[r2SCAN+rVV10//rev-vdW-DF2] decomposition of surface-bound HCO to surface-bound CH and oxygen adatom on Mo(111) (remark: not checked against measurements): reaction energy relative to isolated adsorbed species, without coadsorbate interactions = -1.58 eV
[optB88-vdW//rev-vdW-DF2] CH₃C(C)CHC(C)CH₂* → CH₃C(C)CH* + CH₂CC* on Ru(101̄5) (remark: not checked against measurements): reaction energy relative to isolated adsorbed species, without coadsorbate interactions = 0.19 eV
[rev-vdW-DF2//r2SCAN+rVV10] amorphous SiO2 with 4.1 OH per nm², reaction O-H* + Ti(NMe2)4 → O-Ti(NMe2)3* + HNMe2 (Ti(NMe2)4 = tetrakis(dimethylamido)titanium), 1.45 nm² cell (remark: not checked against measurements; one patch of a glass that a learned potential made; the slab has a lower form): energy change of reaction from isolated reactants to adsorbed products = -1.23 eV, ΔE_rxn (separated reactants → separated products) = -1.18 eV, E_des of the gaseous product = 0.04 eV
[r2SCAN+rVV10//rev-vdW-DF2] W(CO)₄* → W(CO)₃* + CO* on W(110) (remark: this method puts whole depositions too far uphill): reaction energy relative to isolated adsorbed species, without coadsorbate interactions = -0.13 eV
[rev-vdW-DF2] Mo(NH)F*-to-Mo(HF)N* conversion on Mo/N-terminated beta-Mo₂N(001) (remark: this method puts whole depositions too far uphill): reaction energy relative to isolated adsorbed species, without coadsorbate interactions = 2.02 eV
[rev-vdW-DF2] dissociation of adsorbed O₂ into 2 adsorbed O atoms on Rh(111) at an O precoverage of 9.9 nm⁻², 1.01 nm² cell (remark: not checked against measurements; the layer rearranges into a higher form than its reference, and a lower one may exist; the search may have missed a lower arrangement of the layer): reaction energy relative to isolated adsorbed species, without coadsorbate interactions = -1.20 eV
[r2SCAN+rVV10//rev-vdW-DF2] CH₃C(CH₃)NCCH₃_ads → CH₃C(CH₂)NCCH₃_ads + H_ads on aluminum-terminated theta-phase CuAl₂(001) (remark: not checked against measurements): reaction energy relative to isolated adsorbed species, without coadsorbate interactions = 0.24 eV
[optB88-vdW//r2SCAN+rVV10] clean (100)-oriented TiN surface, reaction HfCp2Me2 → Hf(C5H5)2Me* + Me* (HfCp2Me2 = bis(cyclopentadienyl)dimethylhafnium), 1.16 nm² cell (remark: not checked against measurements): energy change of reaction from isolated reactants to adsorbed products = -0.27 eV
[optB88-vdW//rev-vdW-DF2] CHNH₂(a) → CHNH(a) + H(a) on the Si-terminated (112) face of the tetragonal polymorph of MoSi₂ (remark: not checked against measurements; the surface itself rearranges): reaction energy relative to isolated adsorbed species, without coadsorbate interactions = -0.26 eV
[r2SCAN+rVV10] bare C54-TiSi2(001), reaction Si(nPr)(OMe)3 → C6H15O3Si* + H* (by C-H scission; Si(nPr)(OMe)3 = trimethoxy(propyl)silane), 1.57 nm² cell (remark: not checked against measurements; the slab has a lower form): energy change of reaction from isolated reactants to adsorbed products = -1.07 eV
[RPBE//rev-vdW-DF2] decomposition of surface-bound HCOOH to surface-bound CHOH and oxygen adatom on Ir(111) (remark: not checked against measurements): reaction energy relative to isolated adsorbed species, without coadsorbate interactions = 0.32 eV
[rev-vdW-DF2] dissociation of Al(CH₃CH(CH₂)CH₃)Cl₂* into Al(CH₃CH(CH₂)CH₃)Cl* and Cl* on Al-terminated Al₃Ta(110) (remark: this method puts whole depositions too far uphill): reaction energy relative to isolated adsorbed species, without coadsorbate interactions = 0.47 eV
[RPBE//r2SCAN+rVV10] β-Si₃N₄(0001) terminated with 6.0 NH₂ and 6.0 NH groups per nm², reaction N-SiH(NMe2)2* + H → N-Si(NMe2)2* + H2 (hydrogen abstraction by a radical; following N-H* + SiH(NMe2)3 → N-SiH(NMe2)2* + HNMe2; the grafted Si is bonded to one NH of the surface), 1.50 nm² cell (remark: not checked against measurements): ΔE_rxn from the separated reactants to the separated products = -0.72 eV, energy of reaction from isolated reactants to isolated products, at the best site identified = -0.73 eV, reaction energy from separated reactants to adsorbed products, before desorption = -0.71 eV, desorption energy of the gas-phase product = -0.01 eV
[optB88-vdW//rev-vdW-DF2] the reaction acac* → CH3C(CH)O* + CH3CO* on Cu(111), acac: acetylacetonate (remark: not checked against measurements): reaction energy relative to isolated adsorbed species, without coadsorbate interactions = 1.20 eV